We ran r2SCAN meta-GGA on Sr3Al2Sn2 (space group Immm) (r2SCAN structure, axes a < b < c) and found that its ρλ along the a axis at constant λ is 28.8 ×10⁻¹⁶ Ω m², its ρ₀λ product along b (constant mean free path approximation) is 37.8 ×10⁻¹⁶ Ω m², its ρλ along the c axis at constant λ is 302 ×10⁻¹⁶ Ω m² and its ρ_0λ from the directionally averaged conductivity in the constant-mean-free-path approximation is 46.5 ×10⁻¹⁶ Ω m².

When an O atom (bonded to 1 In, 1 Ga and 1 Zn; 2.93 Å from the defect) at an O vacancy (charge +2; the missing O was bonded to 2 In, 1 Ga and 1 Zn; nearest metals In at 2.3 Å, Zn at 2.4 Å, In at 2.5 Å, Ga at 2.8 Å and Zn at 3.3 Å) in amorphous-phase InGaZnO4 is calculated with HSE06 on r²SCAN geometries (remark: such values missed their lab check; a learned potential made the glass), the ¹⁷O QCC (C_Q) is 4.33 MHz.

When MoCl5 adsorbed on chlorinated monoclinic HfO2(-111) slab with a terminal Cl density of 2.3 nm⁻² and a bridging Cl density of 6.9 nm⁻² (1.31 nm² cell, gas at 10 Pa) is calculated with transition-state theory on r²SCAN+rVV10 (remark: not checked against measurements; includes the strain of a crowded layer), the common logarithm of the fraction of sites occupied by the intact molecule at equilibrium at 250 °C, disregarding reactions is -8.6.

We ran harmonic transition-state theory on r²SCAN+rVV10//rev-vdW-DF2 on the cleavage of the N,N'-dimethylacetamidinate ligand from RuO(Me-amd) adsorbed on Ru(0001) (both fragments remaining adsorbed) (Me-amd: N,N'-dimethylacetamidinate) (remark: the same calculation in rev-vdW-DF2 missed its lab check on barriers) and found that its 200 °C forward rate constant, log10(k/s⁻¹) is 7.3, its 300 °C forward rate constant, log10(k/s⁻¹) is 8.5, its 400 °C forward rate constant, log10(k/s⁻¹) is 9.4 and its 300 °C reverse rate constant per site at unit coverages, log10(k/s⁻¹) is 8.3.

We ran HSE06-D3//r²SCAN+rVV10 on Ti(NMe2)4 adsorbed on bare anatase TiO2(101) (coverage 0.52 per nm², reacted: split into TiC6H18N3 (on O and Ti) and C2H6N (on Ti), 1 Ti-N bond opened) (remark: not checked against measurements; other products may be lower) and found that its adsorption energy of the reacted state relative to the gas-phase molecule (negative if exothermic) is -2.61 eV.

We ran r²SCAN+rVV10//rev-vdW-DF2 on the reaction CH3NCH* → CH3NC* + H* on Si-terminated MnP-type RhSi(011) (axes b < a < c) (remark: the same calculation in rev-vdW-DF2 missed its lab check) and found that its forward activation barrier from the adsorbed reactant is 1.32 eV.

We ran r2SCAN meta-GGA on an Ag substitutional on Si in 4H-carborundum (on the hexagonal site of Si, net spin 1 μB at charge -2 and 0 μB at charge -3, in a metastable form at charge -3) (remark: such values missed their lab check) and found that its lattice relaxation energy in charge state -2, starting from the relaxed structure of charge state -3 is 0.23 eV, its Huang–Rhys factor on the q = -2 potential energy surface, starting from the q = -3 structure is 2.9, its effective harmonic phonon energy of the q = -2 potential energy curve in the -2/-3 configuration coordinate diagram is 64 meV, its lattice relaxation energy in charge state -3, starting from the relaxed structure of charge state -2 is 0.24 eV, its Huang–Rhys factor on the q = -3 potential energy surface, starting from the q = -2 structure is 3.0 and its effective harmonic phonon energy of the q = -3 potential energy curve in the -2/-3 configuration coordinate diagram is 67 meV.

When Be on Ga's site in beta-Ga2O3 (space group C2/m) (in its lowest form at each charge) is calculated with DD-r²SCAN (remark: not checked against measurements), the Ω_rel at q = 0 is -6.0 Å³.